Calculated properties

| compound | symmetry | system | theory | result | experiment |
|---|---|---|---|---|---|
| YMgAl | Imma | on the lattice of CaMgAl | OFR2 | density of states N(E) averaged over approximately EF ± 0.2 eV 0.828 states/eV per atom | - |
| tetragonal LaFeGe3 | I4mm | (001) in-plane biaxial strain of -2.25% | MS0 | density of states N(E) averaged over approximately EF ± 0.2 eV 0.418 states/eV per atom; E(ε) − E(0) 13.57 meV atom⁻¹; average in-plane stress (tensile positive) -5.319 GPa | - |
| cubic TiW3 | Fm-3m | - | revTPSS | density of states N(E) averaged over approximately EF ± 0.2 eV 0.802 states/eV per atom; mean Fermi velocity ⟨vF⟩ 5.717 10⁵ m/s | - |
| tetragonal Ir2CoNi | I-4m2 | - | BEEF-vdW | density of states N(E) averaged over approximately EF ± 0.2 eV 1.358 states/eV per atom; mean Fermi velocity ⟨vF⟩ 3.004 10⁵ m/s | - |
| trigonal HfMoSi2C4 | P3m1 | - | r2SCAN | density of states N(E) averaged over approximately EF ± 0.2 eV 0.282 states/eV per atom | - |
| NbZrAg | I4mm | - | WC | density of states N(E) averaged over approximately EF ± 0.2 eV 0.859 states/eV per atom; mean Fermi velocity ⟨vF⟩ 3.537 10⁵ m/s | - |
| tetragonal MoNb2Si2 | P4/mbm | - | r2SCAN | density of states N(E) averaged over approximately EF ± 0.2 eV 0.555 states/eV per atom | - |
| Au3Cu | I4/mmm | +2.4% biaxial strain in the (100) plane | r2SCAN+D4 | density of states N(E) averaged over approximately EF ± 0.2 eV 0.255 states/eV per atom; mean Fermi velocity ⟨vF⟩ 11.98 10⁵ m/s; E(ε) − E(0) 1.404 meV atom⁻¹; average in-plane stress (tensile positive) 0.642 GPa | - |
| MnCu2Al Heusler alloy | Fm-3m | - | LDA | density of states N(E) averaged over approximately EF ± 0.2 eV 0.380 states/eV per atom; mean Fermi velocity ⟨vF⟩ 6.636 10⁵ m/s; spin polarization around the Fermi energy -8.25 %; maximum local spin moment 3.123 μ_B | ordered moment = 4 μB (Heusler, for Mn) |
| Nb6SbAl | Pm-3 | on the lattice of Nb6WAl | WC | density of states N(E) averaged over approximately EF ± 0.2 eV 1.342 states/eV per atom | - |
| orthorhombic Ga2B3As3Sb2 | Imm2 | at 16 GPa | PBEsol | density of states N(E) averaged over approximately EF ± 0.2 eV 0.192 states/eV per atom | - |
| orthorhombic Mg2Ni4AsP3 | Amm2 | shear strain of +3.6% between the [100] and [001] directions | r2SCAN+rVV10+SOC | density of states N(E) averaged over approximately EF ± 0.2 eV 0.418 states/eV per atom; E(ε) − E(0) 1.777 meV atom⁻¹; tangential stress 1.193 GPa | - |
| L12 FePd3 | - | (110) in-plane biaxial strain of +1.5% | PBEsol | density of states N(E) averaged over approximately EF ± 0.2 eV 0.916 states/eV per atom; mean Fermi velocity ⟨vF⟩ 2.931 10⁵ m/s; spin polarization around the Fermi energy -48.75 %; maximum local spin moment 3.345 μ_B; E(ε) − E(0) 6.773 meV atom⁻¹; average in-plane stress (tensile positive) 5.069 GPa | unstrained FePd3 (AuCu3 type, Pm-3m): ordered moment = 2.73 μB (for Fe, literature value, atomic order possibly incomplete) |
| hexagonal RhAl3 | P63/mmc | - | MS-B86bl | density of states N(E) averaged over approximately EF ± 0.2 eV 0.209 states/eV per atom | - |
| tetragonal TiNbZn2 | P4/mmm | - | AM05 | density of states N(E) averaged over approximately EF ± 0.2 eV 0.702 states/eV per atom; mean Fermi velocity ⟨vF⟩ 3.889 10⁵ m/s | - |
| tetragonal TaTiSi2As2 | P4mm | keeping the TaVSi2As2 lattice | PBEsol | density of states N(E) averaged over approximately EF ± 0.2 eV 0.264 states/eV per atom; directionally averaged bare plasma frequency 3.685 eV; ωp (basal plane) 4.224 eV; intraband plasma frequency ωp (E ∥ c) 2.247 eV; orientation-averaged ρλ product 19.53 10⁻¹⁶ Ω m²; basal-plane ρλ 15.05 10⁻¹⁶ Ω m² | - |
| tetragonal LaCu3Si | P4mm | - | r2SCAN | density of states N(E) averaged over approximately EF ± 0.2 eV 0.550 states/eV per atom; directionally averaged bare plasma frequency 4.697 eV; ωp (basal plane) 4.122 eV; intraband plasma frequency ωp (E ∥ c) 5.674 eV; orientation-averaged ρλ product 12.54 10⁻¹⁶ Ω m²; basal-plane ρλ 13.97 10⁻¹⁶ Ω m² | - |
| tetragonal BaZnGaSn2 | I-4m2 | - | SCAN+rVV10 | density of states N(E) averaged over approximately EF ± 0.2 eV 0.205 states/eV per atom | - |
| InGeTe2 | R-3m | - | r2SCAN | density of states N(E) averaged over approximately EF ± 0.2 eV 0.387 states/eV per atom; mean Fermi velocity ⟨vF⟩ 7.644 10⁵ m/s | - |
| cubic AlPtCu4 | F-43m | - | TPSS | density of states N(E) averaged over approximately EF ± 0.2 eV 0.367 states/eV per atom | - |
| tetragonal LaAuZn2Ge | I4mm | - | HSE06 | density of states N(E) averaged over approximately EF ± 0.2 eV 0.354 states/eV per atom | - |
| trigonal Ti6O | P-31m | +1% [11-20] uniaxial strain | HISS | density of states N(E) averaged over approximately EF ± 0.2 eV 0.439 states/eV per atom; E(ε) − E(0) 1.053 meV atom⁻¹; uniaxial stress (+ tensile, − compressive) 2.204 GPa | - |
| orthorhombic WMoPt2 | Pmmm | keeping the WMoRh2 lattice | rev-vdW-DF2 | density of states N(E) averaged over approximately EF ± 0.2 eV 0.945 states/eV per atom | - |
| anti-CdI2-type Ti2O | - | uniaxially strained by +2% along [1-100], zero transverse strain | LDA | density of states N(E) averaged over approximately EF ± 0.2 eV 0.365 states/eV per atom; mean Fermi velocity ⟨vF⟩ 3.713 10⁵ m/s; E(ε) − E(0) 5.227 meV atom⁻¹; uniaxial stress (+ tensile, − compressive) 6.990 GPa | - |
| L12 MnNi3 | Pm-3m | +2% uniaxial strain along [001] | PBEsol | density of states N(E) averaged over approximately EF ± 0.2 eV 1.133 states/eV per atom; mean Fermi velocity ⟨vF⟩ 2.392 10⁵ m/s; spin polarization around the Fermi energy 13.15 %; maximum local spin moment 3.067 μ_B; E(ε) − E(0) 2.377 meV atom⁻¹; uniaxial stress (+ tensile, − compressive) 3.654 GPa | unstrained MnNi3 (Cu3Au type, ordered, Pm-3m): ordered moment = 3.18 μB (for Mn, 298 K, neutron diffraction) |
| monoclinic Cd2Zn | C2/m | keeping the Au2Zn lattice | PBEsol | density of states N(E) averaged over approximately EF ± 0.2 eV 0.296 states/eV per atom; mean Fermi velocity ⟨vF⟩ 13.15 10⁵ m/s | - |
| rhombohedral LaRhSi2 | R-3m | - | AM05 | density of states N(E) averaged over approximately EF ± 0.2 eV 0.386 states/eV per atom; mean Fermi velocity ⟨vF⟩ 4.384 10⁵ m/s | - |
| MgGdPtGe2 | I-4m2 | - | PBEsol | density of states N(E) averaged over approximately EF ± 0.2 eV 0.275 states/eV per atom; spin polarization around the Fermi energy -25.56 %; Hill-averaged shear modulus GH 55.55 GPa; Young's modulus (Voigt–Reuss–Hill average) 141.6 GPa; elastic stiffness c11 159.4 GPa; elastic stiffness c12 70.96 GPa | - |
| orthorhombic Mn2RhB2 | Cmmm | shear strain of +3% between the [010] and [001] directions | HSE06 | density of states N(E) averaged over approximately EF ± 0.2 eV 0.219 states/eV per atom; spin polarization around the Fermi energy 36.17 %; maximum local spin moment 3.768 μ_B; E(ε) − E(0) 4.056 meV atom⁻¹; tangential stress 4.049 GPa | - |
| monoclinic CsNaO2Cl | Cm | - | PBEsol | density of states N(E) averaged over approximately EF ± 0.2 eV 1.575 states/eV per atom; Hill-averaged shear modulus GH 7.46 GPa; Young's modulus (Voigt–Reuss–Hill average) 19.91 GPa; Poisson's ratio (Voigt–Reuss–Hill average) 0.334; longitudinal sound speed in the polycrystalline material 3.015 km s⁻¹; transverse acoustic velocity vT in polycrystalline form 1.506 km s⁻¹ | - |
| tetragonal Pd8TeS | P-4 | (001) in-plane biaxial strain of -2.4% | HSE12s | density of states N(E) averaged over approximately EF ± 0.2 eV 0.340 states/eV per atom; E(ε) − E(0) 8.693 meV atom⁻¹; average in-plane stress (tensile positive) -3.544 GPa | - |
| tetragonal CdNbNi2 | P4/mmm | - | HSE06 | density of states N(E) averaged over approximately EF ± 0.2 eV 0.518 states/eV per atom | - |